Zn2MgCa3N2As2 [Pm], lattice fixed to that of Ca3CdZn2N2As2
functional: HSE06
theoretical minimum direct band gap: 1.213 eV
median optical transition energy E_med: 4.761 eV

Be2Mg5Se3Te4 [R3m]
functional: HSE06
V/N: 27 Å³/atom

MnGaLi2Se4 [P2/m], antiferromagnetic order between adjacent (001) planes
functional: N12
remark: doubtful: it includes the strain energy of another functional's geometry
energy referenced to the solution from a ferromagnetic initial guess: 27.98 meV per Mn atom

CsRbO2 [C2/c]
functional: LDA
electron effective mass: 0.88 m₀

ordered MoS0.5Te1.5 [P-3m1], P3m1 chemical order, 14% hetero-pairs
functional: rev-vdW-DF2
remark: doubtful: a label or description may not fit the structure that was computed
theoretical energy band gap: 0.0 eV

Ta2O5 [Pbam], -2% uniaxial strain along [100]
functional: r2SCAN
unit cell dimension a: 5.529 Å
lattice parameter b: 12.22 Å
length of lattice vector c: 3.563 Å
crystallographic density Dx: 6.093 g/cm^3
mean NN distance: 1.863 Å
minimum first-shell coordination distance d_min of O: 1.818 Å
observed: unstrained Ta2O5 (phase not stated): density 8.24 g/cm³

CrLiRb2I6 [P-3m1], biaxially strained by -2.25% in the (0001) plane, cell otherwise fixed
functional: PBEsol
mean NN distance: 2.943 Å
minimum first-shell coordination distance d_min of Li: 2.871 Å
first-shell Li bond distance (max.): 2.871 Å

hexagonal YSi2, +1.12% shear, axes [1-100] and [11-20]
functional: rSCAN
near-Fermi-level density of states (DOS, window half-width ≈ 0.2 eV): 0.544 states/eV per atom
mean Fermi speed: 7.486 10⁵ m/s